Calculations on Pd2BiSb (P-6m2) with vdW-DF-cx yield a formation energy of -0.35 eV per atom.

Calculations on Sn4Se3Te (P4mm) with SevenNet-0 (machine-learned potential) (remark: doubtful: it includes the strain energy of another functional's geometry) yield a formation energy of -0.40 eV per atom.

Calculations on Ba2LaNbO6 (P4/mmm) with DFT-PBE (remark: doubtful: it includes the strain energy of another functional's geometry) yield a formation energy of -2.77 eV per atom.

With MACE-MPA-0 (machine-learned potential), we obtain for Cs2K3AgO2Te (P-4m2) a formation energy of -1.03 eV per atom.

With DFT-r2SCAN, we obtain for MnVNP (Cc) (remark: doubtful: it includes the strain energy of another functional's geometry) a formation energy of -0.48 eV per atom.

Calculations on ZrRuC (P-62m) with PET-MAD-S 1.6 (machine-learned potential) yield a formation energy of -0.41 eV per atom.

Calculations on hexagonal zirconium ruthenium phosphide with MACE-MPA-0 (machine-learned potential) yield a formation energy of -1.12 eV per atom.

Calculations on GaAlNSb (Pmm2) with SCAN (remark: doubtful: it includes the strain energy of another functional's geometry) yield a formation energy of -0.21 eV per atom.

Calculations on fcc cobalt monohydride with DFT-r2SCAN yield a formation energy of 0.07 eV per atom.

Calculations on a sheet of AsNbSe4 with DFT-r2SCAN (remark: doubtful: it includes the strain energy of another functional's geometry) yield a formation energy of -0.34 eV per atom.

Calculations on ZnGeAl (P4mm) with revTPSS (remark: doubtful: it includes the strain energy of another functional's geometry) yield a formation energy of 0.15 eV per atom.

Calculations on Ni4GeSi (P-6m2) with DFT-PBE yield a formation energy of -0.38 eV per atom.

With PET-OMat-S (machine-learned potential), we obtain for GaB3Sb4 (Amm2) a formation energy of 0.39 eV per atom.

Calculations on Y3Sc2AlN6 (P3m1) with DFT-PBEsol (remark: doubtful: it includes the strain energy of another functional's geometry) yield a formation energy of -1.72 eV per atom.

Calculations on Ga2AlSbAs2 (I-4m2) with DFT-r2SCAN yield a formation energy of -0.41 eV per atom.

Calculations on KLaHf2O6 (P4/mmm) with DFT-PBEsol yield a formation energy of -3.35 eV per atom.

Calculations on Sc3Zn2InO8 (Cm) with DFT-PBE yield a formation energy of -2.51 eV per atom.

Calculations on VSiC2 (P63mc) with PET-OMat-S (machine-learned potential) yield a formation energy of 0.07 eV per atom.

Calculations on PtPdF8 (C2) with SCAN (remark: doubtful: it includes the strain energy of another functional's geometry) yield a formation energy of -1.43 eV per atom.

Calculations on CaSrZrSnO6 (F-43m) with DFT-r2SCAN yield a formation energy of -2.95 eV per atom.

With r2SCAN+D3(BJ), we obtain for ZnSnCl6 (R-3) (remark: doubtful: it includes the strain energy of another functional's geometry) a formation energy of -1.19 eV per atom.

Calculations on HfSiC2 (R3m) with TPSS yield a formation energy of -0.11 eV per atom.

With DFT-PBEsol, we obtain for Sr3HfSn2O9 (P4/mmm) a formation energy of -2.70 eV per atom.

Calculations on BiRuFe2O6 (R3) with DFT-PBE yield a formation energy of -1.03 eV per atom.

Calculations on ZrSn3S7Se (P3m1) with DFT (LDA) (remark: doubtful: it includes the strain energy of another functional's geometry) yield a formation energy of -0.77 eV per atom.

Calculations on Ag3In4 (Amm2) with MS2 (remark: doubtful: it includes the strain energy of another functional's geometry) yield a formation energy of -0.01 eV per atom.

With DFT (LDA), we obtain for ReO3-type tungsten trioxide (remark: doubtful: it includes the strain energy of another functional's geometry) a formation energy of -2.47 eV per atom. In the lab, it shows a formation enthalpy of -843 kJ/mol, or -2.18 eV/atom (ReO3 type).

With DFT-PBEsol, we obtain for MnAu3B2C2 (P-6m2) (remark: doubtful: it includes the strain energy of another functional's geometry) a formation energy of 0.96 eV per atom.

Calculations on Hf2ZrGeO8 (Pmm2) with MACE-MPA-0 (machine-learned potential) yield a formation energy of -3.07 eV per atom.

With DFT (LDA), we obtain for MoReS4 (P-6m2) (remark: doubtful: it includes the strain energy of another functional's geometry) a formation energy of -0.78 eV per atom.

Calculations on BaFe2PBi (I4mm) with DFT-PBEsol yield a formation energy of -0.42 eV per atom.

With RPBE, we obtain for Mg2HgSTe2 (P3m1) a formation energy of -0.66 eV per atom.